TiP-type MoC: theory against experiment

Lattice constant c. Calculations give 11.31 Å with DFT (PBEsol), 10.62 Å with DFT-LDA, 10.68 Å with MS2, 10.49 Å with PBE0, 10.43 Å with HSEsol, 10.63 Å with LAK, 10.68 Å with optB86b-vdW, 10.69 Å with optB88-vdW, 10.7 Å with BEEF-vdW, 10.59 Å with SCAN, 10.71 Å with DFT (PBE), 10.58 Å with B3LYP, 10.47 Å with HSE06 hybrid DFT and 11.34 Å with r2SCAN meta-GGA. Experiment gives 10.97 Å (γ′, hexagonal, x-ray diffraction).

Lattice constant a. Calculations give 3.005 Å with r2SCAN+D3, 2.986 Å with revTPSS, 3.001 Å with vdW-DF3-opt2, 2.918 Å with DFT (PBE), 2.913 Å with r2SCAN meta-GGA, 3.091 Å with vdW-DF2, 3.074 Å with BLYP, 3.009 Å with SCAN, 3.01 Å with r2SCAN+rVV10, 3.024 Å with r2SCANh, 3.004 Å with HSE06 hybrid DFT, 3 Å with PBE0, 2.963 Å with DFT-LDA and 2.892 Å with DFT (PBEsol). Experiment gives 2.932 Å (γ′, hexagonal, x-ray diffraction) and 2.93 Å (γ' (Bi)).